Calculated properties

1. unsupported (001) nanosheet comprising 6 cationic layers of t-Hf₀.₅Zr₀.₅O₂ (P42/nmc), indexed with a = 3.6 Å, b = 3.6 Å, c = 5.2 Å, alternating Hf/Zr layers, coverage of 2 HCl per 26 Å² surface cell on each side: HSE06 on r2SCAN+rVV10 geometries (remark: not checked against measurements) surface energy per unit area (mean of both faces, relative to the crystal and free HCl at 0 K) -0.08 J/m², formation energy relative to monoclinic P21/c bulk and gas-phase HCl at 0 K 102.9 meV per cation, parent-crystal ΔE vs. bulk monoclinic (P21/c) 124.3 meV per cation, ΔE_ads per HCl vs. the bare slab (exothermic if negative) -1.103 eV
2. bimolecular oxidative-addition reaction between CuCl(g) and HI(g) producing CuHClI(g): ωB97X-D3(BJ) (remark: a species has a lower, rearranged form; a species is a high-lying triplet, not what would really form) Hirshfeld partial charge on Cu in the reaction product 0.41 e
3. Mo(110) (clean surface), C atom (in C6H5CoO; bonded to O and Co, and to 3 Mo of the surface) of the adsorbed product of the step CoCp(CO)2 → Co(C5H5)(CO)* + CO*, coverage 0.89 × 10¹⁴ cm⁻²: RPBE ΔSCF on r2SCAN+rVV10 geometries (remark: not checked against measurements; the product may have lower forms) C 1s binding energy shift vs. C bound to O and Co in gaseous CpCo(CO)2 (adsorbate-free surface's work function added) -3.62 eV
4. gas-phase reaction ReCl → Re + Cl: ωB97M(2)//PBE0-D3(BJ) (remark: a ground state's spin is unsure) bond strength as the dissociation enthalpy at T = 298 K 305.8 kJ/mol
5. beta-Si3N4 (space group P63/m), Mn on Si's site, charge 0, spin 3/2, about Cs symmetry, nucleus: Si with 4 N at 1.72 to 1.73 Å, 3.03 Å from the atom with the most spin: r2SCAN on HSE06 geometries (remark: the isotropic part lacks core polarization) ²⁹Si Fermi contact term -4.12 MHz, ²⁹Si dipolar hyperfine coupling T (A∥ = a_iso + 2T) -0.72 MHz
6. (101) face of alpha-cristobalite SiO₂ carrying 4.9 hydroxyls per square nanometre as single silanols, N atom (in C6H20InN3; bonded to 2 C and In; accepting an H bond from O) of reacted In(NMe2)3 (turned into C6H20InN3 (with H2 from the slab, on O)), coverage 0.61 × 10¹⁴ cm⁻²: PBEsol ΔSCF on r2SCAN+rVV10 geometries (remark: not checked against measurements; other products may be lower) core-level N 1s binding-energy shift (relative to N bonded to 2 C and In in gaseous In(NMe2)3) 0.83 eV
7. 5-layer stack of BN in Ab Ba Ab Ba Ab stacking, site order: bottom to top, uppercase = anion: r2SCAN+rVV10 interlayer spacing between layers 1 and 2 from the bottom (nearest atomic planes) 3.285 Å, interlayer spacing between layers 2 and 3 from the bottom (nearest atomic planes) 3.269 Å, interlayer spacing between layers 3 and 4 from the bottom (nearest atomic planes) 3.269 Å, interlayer spacing between layers 4 and 5 from the bottom (nearest atomic planes) 3.285 Å
8. Pca2₁ Hf₀.₅Zr₀.₅O₂ with 6.25% Ga on cation sites, compensated by vacancies on 1.56% of O sites, biaxially strained (-3%) (001) film, single Hf₁₅Zr₁₅Ga₂O₆₃ SQS, coherent polarization reversal by exchange of the polar and nonpolar spacer layers: HSE06 on r2SCAN+rVV10 geometries (remark: not checked against measurements) barrier height for polarization switching 52.0 meV per formula unit